First-principles data

When O3 adsorbed on diamond(100)-(2×1) with one H on each dimer atom (adsorbed as the whole molecule, 0.99 per square nanometre) is calculated with r2SCAN+rVV10 (remark: the gap nearly closes, so it's sensitive to the cell and method), the Bader net charge on the adsorbed molecule or its fragments is -0.26 e and the VL shift upon adsorption is 0.77 eV. We ran BEEF-vdW on rescaled rev-vdW-DF2 geometries on Al/Sc-terminated Al3Sc(111) with O in a subsurface interstitial position (O coverage 4.6 atoms/nm² (4 per cell), most weakly bound atom at its most stable subsurface site within 2.15 Å of the surface, the rest staying adsorbed) (remark: the same calculation in rev-vdW-DF2 missed its lab check on pure metals) and found that its relative energy (on-surface oxygen taken as zero) is 0.78 eV. We ran r²SCAN on the Zr_Cu-H_i pair in Cu (copper) in Fm-3m, cubic (supercell with 108 lattice sites) and found that its Zr–H separation in the most stable configuration found is 2.07 angstrom. We ran LAK on r2SCAN geometries on an O atom (bonded to 1 In and 2 Ga at 1.86 to 2.13 Å) in non-crystalline In-Ga oxide of metal composition In:Ga = 1:1 (quenched sample no. 1, free of defects) (remark: such values missed their lab check; a learned potential made the glass) and found that its ¹⁷O QCC (C_Q) is 4.30 MHz. When interstitial scandium in elemental silicon-I (M_tot = 0 μ_B at q = +3, M_tot = 1 μ_B at q = +2) is calculated with HISS (remark: such values missed their lab check), the photoluminescence linewidth at 0 K for recombination of a conduction-band electron with the defect in charge state +3 is 0.10 eV and the full width at half maximum of the emission band at 0 K for hole capture at charge +2 is 0.11 eV. When AlI3 on α-cristobalite SiO2(101) with 4.9 single silanols per nm² (adsorbed as the whole molecule, 0.61 per square nanometre) is calculated with r2SCAN+rVV10 (remark: this method missed its lab check; counts from the monomer, though the vapour can be largely dimers), the adsorption energy, defined as E(adsorbate/surface) − E(surface) − E(free adsorbate) is -1.70 eV. We ran optB88-vdW//rev-vdW-DF2 on CH3C(CH)OH* + O* -> CH3C(C)OH* + OH* on Ru (0001) (remark: the same calculation in rev-vdW-DF2 missed its lab check) and found that its activation barrier with respect to the separately adsorbed reactants is 1.35 eV. When substitutional rhenium on the aluminum site in wurtzite aluminium nitride in P63mc, hexagonal is calculated with r2SCAN with HSE06 band edges (remark: spin-orbit coupling matters here, and is left out; less sure for a partly filled d or f shell; the host's gap may be too narrow), the (2+/+) level relative to the valence band maximum is 2.47 eV, the (2+/+) level's depth below the conduction band minimum is 3.13 eV, the (+/0) level relative to the valence band maximum is 3.30 eV, the (+/0) level's depth below the conduction band minimum is 2.30 eV, the (0/−) level relative to the valence band maximum is 4.45 eV and the (0/−) level's depth below the conduction band minimum is 1.15 eV. When LaPd2Si2 in I4/mmm is calculated with RPBE + Boltzmann transport (remark: the same calculation in r2SCAN missed its lab check), the a-axis phonon-limited resistivity at 373 K is 34.8 micro-ohm cm, the phonon-limited electrical resistivity along c at 373 K is 14.5 micro-ohm cm and the average electrical resistivity over crystal directions at 373 K, phonon scattering only is 23.7 micro-ohm cm. We ran r²SCAN on an added Mg atom in a-Ta50Si20N30 (seeded in the largest open-volume sites and relaxed, site-averaged) (remark: this method missed its lab check; a learned potential made the glass; other atoms move most in some hops; single hops understate the barrier to diffusion) and found that its migration barrier of the lowest-energy single hop, relative to its starting site is 1.44 eV and its E_sol(TS) of the lowest-barrier hop, ref. bulk Mg is 2.24 eV. When substitutional copper on the hafnium site in HfZrO4 (hafnium zirconate) in Pc, monoclinic (polar orthorhombic phase, Hf and Zr in alternate (001) planes, charge -1, spin 1, about C1 symmetry, nucleus: O with 1 Cu at 2.07 Å, 2 Zr at 2.14 to 2.28 Å and 1 Hf at 2.25 Å, 2.07 Å from the atom with the most spin) is calculated with HSE, the smallest-magnitude principal value of the ¹⁷O hyperfine tensor is -12.2 MHz, the ¹⁷O principal hyperfine coupling constant (middle by magnitude) is -12.5 MHz, the oxygen-17 hyperfine interaction tensor eigenvalue farthest from zero is -44.3 MHz and the core-polarisation term of the isotropic ¹⁷O HFCC is 8.66 MHz. We ran HSE06 ΔSCF on a Si atom (bonded to 4 O at 1.60 to 1.64 Å; 4.0 Å from the defect's centre; 1.4 Å into the amorphous SiO2 from the Si/SiO2 interface at the channel's upper face) at a Si dangling bond (backed by three Si, a centre of the Pb family) (charge 0; spin moment 1 μB; 0.9 Å into the Si from the Si/SiO2 interface at the channel's upper face) in a stack of HfO2/SiO2 on Si(110) (remark: atoms' shifts narrowly missed their lab check; one small model of the interface; the mean of any spin-split line; the frozen core made Si's shifts 12% too large in test molecules) and found that its E_B(Si 2p, with defect) − E_B(Si 2p, same atom without defect) is 0.06 eV.